{"compound": "SiO2(101) (α-cristobalite, 4.9 single silanols/nm²)", "system": "band of the N-C stretch of CH3 bonded to N (mixed with the N-C stretch of CH2 bonded to C and N; the higher in wavenumber of 2 such; one mode per cell) at the reacting site after the step O-H* + Hf(NEtMe)4 → O-Hf(NEtMe)3* + HNEtMe, 1.6 nm² cell", "method": "r2SCAN+rVV10", "remark": "such values missed their lab check in r2SCAN+rVV10; the product may have lower forms", "harmonic vibrational frequency [cm⁻¹]": 1149}